DFT results

1. AlNaSi (space group #129): r2SCAN+rVV10 planar-surface αs 61 %, −ε1/ε2 at 633 nm 0.00, spectral reflectance at 633 nm 38 %
2. PtSrBa (space group #62): DFT (r2SCAN) planar-surface αs 51 %, −ε1/ε2 at 633 nm 0.57, spectral reflectance at 633 nm 53 %, visible light transmittance of a film 10 nm thick 57 %
3. In6MgCa (space group #225): DFT (r2SCAN) planar-surface αs 13 %, −ε1/ε2 at 532 nm 2.40, spectral reflectance at 532 nm 86 %, visible light transmittance of a film 10 nm thick 20 %, ΔR between polarizations at 532 nm 0 points
4. SnSrP (space group #129): r2SCAN+rVV10 planar-surface αs 55 %, −ε1/ε2 at 633 nm 0.00, spectral reflectance at 633 nm 40 %, visible light transmittance of a film 10 nm thick 42 %, ΔR between polarizations at 633 nm 2 points, plasma frequency anisotropy ωp,mid/ωp,max along the principal axes 1
5. Mg2Pd (space group I4/mmm): DFT (r2SCAN) planar-surface αs 25 %, −ε1/ε2 at 532 nm 0.34, spectral reflectance at 532 nm 50 %, visible light transmittance of a film 10 nm thick 41 %
6. SnLiSb2 (space group #166): DFT (r2SCAN) planar-surface αs 37 %, −ε1/ε2 at 350 nm 0.42, spectral reflectance at 350 nm 64 %, visible light transmittance of a film 10 nm thick 26 %, ΔR between polarizations at 350 nm 2 points
7. Hf5Te4 (space group #87): DFT (r2SCAN) planar-surface αs 49 %, −ε1/ε2 at 633 nm 0.04, spectral reflectance at 633 nm 48 %, visible light transmittance of a film 10 nm thick 37 %, ΔR between polarizations at 633 nm 15 points, plasma frequency anisotropy ωp,mid/ωp,max along the principal axes 0.99
8. ZrHfBr4Cl2 (space group #12), wavelength: 633, thickness: 10: r2SCAN+rVV10 planar-surface αs 70 %, daylight transmission through a film of thickness 10 nm 97 %, energy width of the hyperbolic regime 1.67 eV